We ran PBEsol+DMFT on substitutional iron on the manganese site (Fe_Mn) in Ga2 Mn1 O4 (space group I4̄) (1 of 5 replaced) and found that its largest lasting magnetic moment of any d shell in the paramagnetic regime is 4.834 μB and its largest instantaneous d-shell moment m_inst is 4.851 μB.

When substitutional carbon on the boron site (C_B) (3-fold site) in B4 Mn2 Ta1 (space group Immm) (1 of 20 replaced) is calculated with PBEsol+DMFT, the largest lasting magnetic moment of any d shell in the paramagnetic regime is 1.487 μB and the largest instantaneous d-shell moment m_inst is 2.330 μB.